compound, system, theory, remark, result
OH-terminated amorphous SiO2 (4.1 OH nm⁻²), "reaction Ru(chd)(CO)3 → Ru(chd)(CO)2* + CO (Ru(chd)(CO)3 = tricarbonyl(1,3-cyclohexadiene)ruthenium), 1.45 nm² supercell", rev-vdW-DF2//r2SCAN+rVV10, r2SCAN+rVV10 missed its lab check on barriers; a lower path may exist; one patch of a glass that a learned potential made; the slab has a lower form, activation barrier (from the adsorbed state) 1.80 eV; transition-state energy (relative to the separated reactants) 0.99 eV
hydrogen-passivated silicon (110) surface, "reaction AsH3(g) + H* → AsH2* + H2(g) (exchange with a surface group; the two bonds swap partners) at a surface Si atom, 1.25 nm² surface cell", ωB97M-V//r2SCAN+rVV10, not checked against measurements, "activation barrier (from the adsorbed state) 2.46 eV; transition-state energy (relative to the separated reactants) 2.27 eV; reverse barrier (from the adsorbed products) 2.65 eV; overall barrier (largest rise from any state to a later one, desorption included) 2.46 eV"